rev-vdW-DF2 predicts that CH₃I adsorbed on Si-terminated TiSi₂(111) (Strukturbericht C54) has a minimum bond length from adsorbed-species iodine to surface titanium of 3.00 angstrom, an intramolecular C–H bond length of the adsorbed species of 1.09 angstrom and an intramolecular C–I bond length of the adsorbed species of 2.19 angstrom.